CuNiO2 in P-4m2 by DFT (PBE) → density of electronic states g(E) within roughly 0.2 eV on either side of the Fermi level 0.614 states/eV per atom
TiCoGe in P-62m by DFT (PBE) → density of electronic states g(E) within roughly 0.2 eV on either side of the Fermi level 0.805 states/eV per atom, maximum local spin moment 0.001 μ_B
CoFe in R-3m by DFT (PBEsol) (remark: doubtful) → density of electronic states g(E) within roughly 0.2 eV on either side of the Fermi level 1.357 states/eV per atom, spin polarization ratio near the Fermi energy -19.26 %, directionally averaged resistivity–mean free path product 5.573 10⁻¹⁶ Ω m², in-plane ρλ product 5.139 10⁻¹⁶ Ω m²
Fe2Co4PbSi in R-3m, +1% biaxial strain in the (0001) plane by DFT (r2SCAN) → density of electronic states g(E) within roughly 0.2 eV on either side of the Fermi level 0.410 states/eV per atom, spin polarization ratio near the Fermi energy -21.15 %, maximum local spin moment 3.063 μ_B
NbRe5 in Cmmm by DFT (r2SCAN) → density of electronic states g(E) within roughly 0.2 eV on either side of the Fermi level 0.834 states/eV per atom
NbAg in P4/mmm, on the lattice of NbRu by WC → density of electronic states g(E) within roughly 0.2 eV on either side of the Fermi level 1.054 states/eV per atom
PbTiS3 in Pm-3m, at 1.5 GPa by revPBE → density of electronic states g(E) within roughly 0.2 eV on either side of the Fermi level 0.322 states/eV per atom
NbW2 in Fmmm by DFT (PBE) → density of electronic states g(E) within roughly 0.2 eV on either side of the Fermi level 0.457 states/eV per atom, mean Fermi velocity ⟨v_F⟩ 7.869 10⁵ m/s
BiSbTe3 in R3m by rev-vdW-DF2 → density of electronic states g(E) within roughly 0.2 eV on either side of the Fermi level 0.297 states/eV per atom
L10 AgAu in P4/mmm, -1% uniaxial strain along [100] by DFT (PBE) → density of electronic states g(E) within roughly 0.2 eV on either side of the Fermi level 0.281 states/eV per atom, mean Fermi velocity ⟨v_F⟩ 12.44 10⁵ m/s, E_strained − E_unstrained 0.389 meV/atom, uniaxial stress σ (positive in tension) -0.581 GPa
L11 NiCu, -1.2% biaxial strain in the (0001) plane by DFT (PBEsol) (remark: doubtful) → density of electronic states g(E) within roughly 0.2 eV on either side of the Fermi level 0.819 states/eV per atom, spin polarization ratio near the Fermi energy -21.09 %, maximum local spin moment 0.184 μ_B
RuNiAl2 in P4/mmm, +2% biaxial strain in the (110) plane, other dimensions held by DFT (PBE) → density of electronic states g(E) within roughly 0.2 eV on either side of the Fermi level 0.361 states/eV per atom, mean Fermi velocity ⟨v_F⟩ 5.168 10⁵ m/s